DFT results

Compound, Space group, Case, Functional, Remark, Result
Rh2Th, No. 194, -, PBEsol+SOC, -, electron-phonon resistivity at 300 K 65 μΩ·cm
NiKPO4, No. 33, -, r2SCAN+U and HSE06, -, max. longitudinal piezo coefficient e 0.33 C/m²; piezoelectric coefficient d33 maximized over crystal orientation 5.5 pC/N; largest shear component of the piezoelectric strain tensor 7.4 pC/N; hydrostatic piezoelectric strain coefficient (magnitude) 0.6 pC/N; longitudinal g_max 89.6 mV m/N; max. thickness-mode k² 1.8 %
NbAlO4, No. 13, at 600 K, r²SCAN, -, lattice thermal conductivity 5.0 W m-1 K-1; isotopically pure lattice thermal conductivity 5.0 W m-1 K-1; polycrystalline lattice thermal conductivity (100 nm grain size) 4.2 W m-1 K-1; phonon thermal diffusivity 1.3 mm²/s; constant-volume heat capacity 3.73 MJ/(m³ K); heat-capacity-weighted anharmonic linewidth (% of frequency) 3.7
MoSr3O6, No. 148, -, r²SCAN, without LO-TO splitting, top zone-centre optical mode 752 cm-1
MgSbAsO6, No. 163, at 600 K, r²SCAN, -, intragrain lattice thermal conductivity along a for a grain size of 100 nm 5.3 W m-1 K-1; phonon thermal conductivity in the b direction inside one 100 nm grain 5.3 W m-1 K-1; intragrain lattice thermal conductivity along c for a grain size of 100 nm 2.4 W m-1 K-1
Zn4MnHf5, No. 123, -, r²SCAN, -, intraband plasma frequency Ωp 2.5 eV; RMS Fermi speed 0.38 ×10⁶ m/s; Allen–Dynes logarithmically averaged phonon energy 14 meV; coupling-weighted RMS phonon energy 18 meV; λ⟨ω²⟩ 51 meV²; phonon energy at which the cumulative electron-phonon coupling λ(ω) reaches half its total 14 meV
ZnCu2GeSe4, No. 82, -, HSE06+SOC, -, "S (undoped, 600 K) -534 μV/K; S (undoped, 900 K) -308 μV/K"
BiSrBaSbO6, No. 146, -, r²SCAN, -, single-crystal elastic constant C11 209 GPa; single-crystal elastic constant C12 112 GPa; single-crystal elastic constant C13 83.8 GPa; single-crystal elastic constant C33 192 GPa; single-crystal elastic constant C44 29.4 GPa; single-crystal elastic constant C14 -13.1 GPa